An In atom (with a share of the trapped electrons; neighbours O at 2.10, 2.16 and 2.25 Å; nearest metal In at 2.81 Å; 2.71 Å from the defect) at interstitial H (charge -1; as a hydroxyl; nearest metals Zn at 2.4 Å, Zn at 2.5 Å, In at 2.7 Å, In at 2.8 Å and Ga at 3.2 Å) in amorphous InGaZnO4 (cooled at 270 K/ps) was studied in r²SCAN (remark: not checked against measurements; a learned potential made the glass; metals trap two of the electrons, and in HSE06 such forms are almost never as stable as charge +1; without the cell's charged background, about 0.2 eV higher per unit of positive charge; with the core hole its sign may differ), where its initial-state chemical shift of the In 1s binding energy from its mean in the defect-free film equals 0.00 eV and its In 1s BE shift (initial state only, same atom, defective minus pristine) equals -0.11 eV.